| Crystal | Case | Method | Remark | Result |
|---|---|---|---|---|
| low quartz (SiO2) | Fe atom occupying a Si lattice site, charge -2, spin 2, about C2 symmetry, nucleus: O with 2 Si at 1.59 to 1.63 Å, 4.44 Å from the atom with the most spin, mean of 2 alike | DD-PBE0 on HSE06 geometries | - | Fermi contact hyperfine coupling a_iso of ¹⁷O -0.60 MHz; ¹⁷O axial hyperfine parameter b with A∥ = a + 2b -0.14 MHz; ¹⁷O NQCC -5.29 MHz; atomic spin population (Voronoi partitioning) 0.002 electrons |
| monoclinic HfO2 | Al atom occupying a Hf lattice site, charge +1, spin 1, about C1 symmetry, nucleus: O with 3 Hf at 2.03 to 2.18 Å, 2.71 Å from the atom with the most spin | DD-PBE0 on HSE06 geometries | a lower, rearranged state exists | Fermi contact hyperfine coupling a_iso of ¹⁷O -5.49 MHz; ¹⁷O axial hyperfine parameter b with A∥ = a + 2b -4.66 MHz; atomic spin population (Voronoi partitioning) 0.055 electrons |
| sapphire (Al2O3) | H-Mg pair (H_i–Mg_Al), charge +1, spin 1/2, about C1 symmetry, nucleus: O with 3 Al at 1.80 to 1.84 Å, 2.67 Å from the atom with the most spin | HSE06 hybrid DFT | this charge is never the stable one | Fermi contact hyperfine coupling a_iso of ¹⁷O -5.51 MHz; ¹⁷O axial hyperfine parameter b with A∥ = a + 2b -5.25 MHz; ¹⁷O NQCC 3.75 MHz; electric field gradient asymmetry parameter 0.11; atomic spin population (Voronoi partitioning) 0.028 electrons; s-orbital spin population in the atom's PAW sphere 0.001 electrons |